According to r2SCAN, the interface between Dy and 6H-SiC(0001) has an areal energy density of the interface of 0.59 J/m².

According to r2SCAN+rVV10, a HfH2(101)/SrSe(100) junction (remark: this method failed a lab check: work of separation) has a separation work of 0.65 J/m².

According to r2SCAN+rVV10 with HSE06 band edges, a Co2B(110)/LuN(100) Schottky contact (remark: this method failed a lab check: a barrier's change between two metals on one substrate) has an electron Schottky barrier of 0.05 eV and a hole Schottky barrier of 1.02 eV.

At the r2SCAN level, largely disordered Y on amorphous ZrO2 (remark: a learned potential made the glass) shows a work function of the separated electrode of 3.077 eV and an unrelaxed work of separation of 5.214 J/m².

At the r2SCAN+rVV10 level, SnSe2 on MoSeTe (remark: unreliable, as it has next to no gap) shows a binding energy Eb of 15.27 meV/Å², a vertical distance between the layers of 3.676 Å and an interfacial dipole of 0.434 eV.

At the r2SCAN+rVV10 level, Pm-3m VTc(110) on R-3m RbSmS2(10-14) shows a shortest interatomic distance across the interface of 2.43 Å and an interfacial dipole of 2.24 eV.

According to r2SCAN, the interface between Ta5Si3 and Si(111), with segregated Er has an areal energy density of the interface of 0.95 J/m².

According to r2SCAN, interfacial arsenic impurity on silicon lattice sites, TiSi(101) on Si(001) (impurity sheet density 1.69×10¹⁴ cm⁻²) (remark: a nearly equal site gives another shift; an idealized interface; this method failed its lab check) has a relative energy E_rel on an interior Si lattice site (main interface site taken as zero) of 0.75 eV, an E(Si site, 7th Si atomic layer) − E(main interface site) of 0.67 eV, a relative energy (Si site in the 3rd Si atomic layer vs. main interface site) of 0.39 eV, an E(Si site, 2nd atomic layer of Si) − E(main interface site) of 0.00 eV, a ΔE vs. main interface site (Si site, atomic layer 1 of Si) of 0.34 eV and a total energy with the impurity replacing Si in the first atomic layer of TiSi minus that with it at the main interface site of 0.10 eV.

At the r2SCAN+rVV10 with HSE06 band edges level, hexagonal BN(0001) deposited on HfSe3(001) shows a valence band offset ΔEv (positive if lower in HfSe3) of -1.02 eV and a conduction band offset ΔEc (positive if lower in HfSe3) of 3.68 eV.

At the r2SCAN level, a film of largely disordered PtTl on Al2O3 (remark: a learned potential made the glass) shows a work function of the separated electrode of 3.926 eV and an unrelaxed work of separation of 0.521 J/m².